First-principles data

Task: estimate the r2SCAN result for the junction of face-centered cubic copper (111) with RuAl(110) in the CsCl structure (stacking from bottom to top, 12:5 coincidence cell, strain ≤ 1.9%, close-packed rows rotated by 5° from one crystal to the next) (remark: an idealized interface).
Answer: areal Bader charge density of the bottom Cu -2.1 e/nm² and Q_Bader/A of the upper RuAl 2.1 e/nm²

Q: What does r2SCAN give for the fcc Cu(001) / Al-terminated CsCl-type NiAl(001) junction (stacking from bottom to top, 5:4 coincidence cell, strain ≤ 0.7%, close-packed rows rotated by 27° from one crystal to the next) (remark: an idealized interface)?
A: The areal Bader charge density of the bottom Cu is -6.2 e/nm² and the Q_Bader/A of the upper NiAl is 6.2 e/nm².

Q: What does r2SCAN give for the Cu/TiN/Cu via interface, fcc Cu(111) on both sides, with 11 atomic planes of N-terminated rock-salt TiN(111) (layers given from bottom to top, coincidence supercell of 13:9:13 surface cells, strain ≤ 1%, close-packed directions rotated by 14° then 14° from one crystal to the next, both leads in the same orientation) (remark: an idealized interface)?
A: The areal Bader charge density of the bottom Cu is 4.5 e/nm², the net Bader charge per unit area of the TiN is -8.9 e/nm² and the net sheet charge density of the upper Cu (Bader partitioning) is 4.5 e/nm².

Q: What does r2SCAN give for the fcc Cu(111) / Pnma Rh2Si(010) junction (stacking listed from the bottom, 14:2 coincidence supercell, up to 2.7% strain, close-packed rows aligned) (remark: an idealized interface)?
A: The areal Bader charge density of the bottom Cu is 0.7 e/nm² and the Q_Bader/A of the upper Rh2Si is -0.7 e/nm².

Q: What does r2SCAN give for the fcc Cu(001) / bcc Mo(001) junction (stacking from bottom to top, 8:5 coincidence cell, strain ≤ 0.8%, close-packed rows rotated by 18° from one crystal to the next) (remark: an idealized interface)?
A: The areal Bader charge density of the bottom Cu is -3.4 e/nm² and the net sheet charge density of the upper Mo (Bader partitioning) is 3.4 e/nm².

Q: What does r2SCAN give for the fcc Cu(111)/rocksalt ZrN(001)/fcc Cu(111) heterostructure with a ZrN thickness of 4 atomic planes (bottom/middle/top, coincidence cell of 15:8:15 surface cells, strained by ≤ 1.7%, parallel close-packed rows, top and bottom leads aligned) (remark: an idealized interface)?
A: The areal Bader charge density of the bottom Cu is -2.7 e/nm², the net Bader charge per unit area of the ZrN is 5.5 e/nm² and the net sheet charge density of the upper Cu (Bader partitioning) is -2.8 e/nm².

Q: What does r2SCAN give for the fcc Cu(111) / Mo-terminated A15 Mo3Si(001) junction (stacking from bottom to top, 17:4 coincidence cell, strain ≤ 1.9%, close-packed rows rotated by 7° from one crystal to the next) (remark: an idealized interface; a lower structure may exist)?
A: The areal Bader charge density of the bottom Cu is -2.9 e/nm² and the Q_Bader/A of the upper Mo3Si is 2.9 e/nm².

Task: estimate the r2SCAN result for the fcc Cu(111) / 4 atomic planes of rock-salt TiC(001) / fcc Cu(111) junction (listed from the bottom up, matched at 5:3:5 surface cells, strained by up to 1.8%, each crystal's close-packed rows turned from the last one's by 14° then 14°, the two leads aligned) (remark: an idealized interface).
Answer: areal Bader charge density of the bottom Cu 0.3 e/nm², net Bader charge per unit area of the TiC -0.6 e/nm² and net sheet charge density of the upper Cu (Bader partitioning) 0.3 e/nm²

Q: What does r2SCAN give for the fcc Cu(111) / 7 atomic planes of N-terminated WC-type TaN(0001) / fcc Cu(111) junction (lowest layer named first, shared in-plane supercell holding 4:3:4 surface cells, peak strain 0.4%, angle between close-packed rows across the lower interface 30°, across the upper 30°, metal on the two sides in twinned orientations) (remark: an idealized interface)?
A: The areal Bader charge density of the bottom Cu is 5.6 e/nm², the net Bader charge per unit area of the TaN is -11.2 e/nm² and the net sheet charge density of the upper Cu (Bader partitioning) is 5.6 e/nm².

Q: What does r2SCAN give for the fcc Cu(111) / 1 atomic plane of hcp Ti(0001) / fcc Cu(111) junction (lowest layer named first, shared in-plane supercell holding 4:3:4 surface cells, peak strain 0.4%, angle between close-packed rows across the lower interface 30°, across the upper 30°, metal on the two sides in twinned orientations) (remark: an idealized interface; a layer is distorted or partly rebuilt)?
A: The areal Bader charge density of the bottom Cu is -6.1 e/nm², the net Bader charge per unit area of the Ti is 15.5 e/nm² and the net sheet charge density of the upper Cu (Bader partitioning) is -9.4 e/nm².

Q: What does r2SCAN give for the fcc Cu(111) / Al-terminated Cmmm Al2Ti(001) junction (stacking from bottom to top, 18:4 coincidence cell, strain ≤ 2.5%, close-packed rows rotated by 2° from one crystal to the next) (remark: an idealized interface)?
A: The areal Bader charge density of the bottom Cu is -6.6 e/nm² and the Q_Bader/A of the upper Al2Ti is 6.6 e/nm².

Q: What does r2SCAN give for the FCC Cu (111) / C11b WSi2 (110) heterostructure (stacking listed from the bottom, 3:1 coincidence supercell, up to 1.9% strain, close-packed rows aligned) (remark: an idealized interface)?
A: The areal Bader charge density of the bottom Cu is -0.8 e/nm² and the Q_Bader/A of the upper WSi2 is 0.8 e/nm².

Task: estimate the r2SCAN result for the fcc Cu(001) / fcc Rh(001) interface (listed from the bottom up, coherent, strained by up to 3.1%, close-packed rows parallel) (remark: an idealized interface).
Answer: areal Bader charge density of the bottom Cu 1.4 e/nm² and net sheet charge density of the upper Rh (Bader partitioning) -1.4 e/nm²

Task: estimate the r2SCAN result for the fcc Cu(111) / fcc Ir(111) interface (listed from the bottom up, coherent, strained by up to 3.8%, close-packed rows parallel) (remark: an idealized interface).
Answer: areal Bader charge density of the bottom Cu 2.2 e/nm² and net sheet charge density of the upper Ir (Bader partitioning) -2.2 e/nm²